Simulation summary

Crystal, System, Theory, Remark, "Infrared intensity (per cell, field normal to the surface) [km/mol]"
alpha-cristobalite SiO2 (101) surface carrying 4.9 × 10¹⁴ NH2/cm², "band of the rock of CH2 bonded to C and N (mixed with the rock of CH3 bonded to C; the lower in wavenumber of 2 such; one mode per cell) at the reacting site after the step N-H* + Hf(NEtMe)4 → N-Hf(NEtMe)3* + HNEtMe, 1.6 nm² cell", rev-vdW-DF2, not checked against measurements; one of several forms of this termination; the product may have lower forms, 0.3